Simulation summary

We ran r2SCAN molecular dynamics on the recoil ejection of Cl from the surface of monoclinic-phase HfO$_2$ (-111), bare, then loaded with HCl at 0.8 per square nanometre (kick along the outward normal to the Cl atom, which has 3 Cl-Hf bonds to the surface and is outermost, 1.31 nm² cell at 0 K) (remark: not checked against measurements; it probably comes clear as an ion, and the cost of making it neutral is counted) and found that its estimated outward kinetic energy of the ejected Cl atom after a recoil of 6.194 eV is 0.14 eV.